Pt5NiSi6 (space group C2/m) by DFT-PBEsol → mean distance from the Pt site to its first shell of neighbours 2.910 Å
Pt4ZrSTe9 (space group Cm) by r²SCAN+rVV10 → mean distance from the Pt site to its first shell of neighbours 2.672 Å